{"compound": "Cu2Sn2Te3", "space_group": "P2_1/c, #14", "system": "at p = 4 GPa", "method": "HSE12", "calculated band gap [eV]": 0.00}